DFT results

Crystal  Space group  Case  Theory  Remark  Result  experimental value
monoclinic Ag3AlGa2O6  C2/m  -  r²SCAN  -  volume 11.6 Å³ per atom  -
orthorhombic Pb2ZnS3  Cmcm  -  PBEsol  doubtful  mean electronic relative permittivity 14.28; long-wavelength refractive index (mean over directions) 3.779  -
triclinic CuSeO3  P-1  -  evGW0@r²SCAN  not the ground state  computed band gap 3.80 eV  CuSeO3 (phase not stated): band gap 3.9 eV
tetragonal TaNi2Si2  I4/mmm  with the lattice vectors of HfNi2Si2  PBEsol  -  lowest optical phonon at the zone centre (negative if imaginary) 92.79 cm⁻¹  -
tetragonal EuPtSn2Si  I4mm  -  PBEsol  without LO-TO splitting  highest zone-center phonon 385 cm⁻¹  -
hexagonal NbAuAl  P6_3/mmc  -  PBEsol+DMFT  -  largest lasting moment of a d shell in the paramagnet 0.245 μB; largest instantaneous moment of a d shell 1.795 μB; mass enhancement of the quasiparticles 1.193  -
orthorhombic GeH3Cl  Cmc2_1  under 1.5 GPa  PET-OMat-S+D3(BJ) (machine-learned potential)  without LO-TO splitting  highest zone-center phonon 2172 cm⁻¹  -
tetragonal Y2TiRh3  P4/mmm  -  PET-OMat-S (machine-learned potential)  -  lowest optical phonon at the zone centre (negative if imaginary) 60.96 cm⁻¹  -
tetragonal GaAl4Sb5  I-4m2  -  r²SCAN  -  transverse speed of sound in a polycrystal 2.726 km/s; elastic Debye temperature 291.9 K  -
trigonal SiGe4C  P3m1  under 4.5 GPa  LDA  without LO-TO splitting  highest zone-center phonon 673 cm⁻¹  -
monoclinic MnSnS4  P2/m  -  r²SCAN+rVV10  -  lowest optical phonon at the zone centre (negative if imaginary) 106.2 cm⁻¹  -
SrHfV2O8  P-3m1  -  MS0  doubtful: it includes the strain energy of another functional's geometry  formation energy -3.00 eV per atom  -
δ′-Ti2N  I41/amd  +1% biaxial strain in the (001) plane  PBEsol  without LO-TO splitting  highest zone-center phonon 657 cm⁻¹  -
orthorhombic Mo2PtCu  Pmm2  -  LDA  -  density of states within about 0.2 eV of the Fermi level 0.582 states/eV per atom; mean Fermi velocity 3.825 10⁵ m/s  -
tetragonal VTaRh6  P4/mmm  -  HSEsol  -  computed band gap 0.00 eV  -
HfNbS2Te2  P3m1  -  HSE06  doubtful: it includes the strain energy of another functional's geometry  formation energy -1.03 eV per atom  -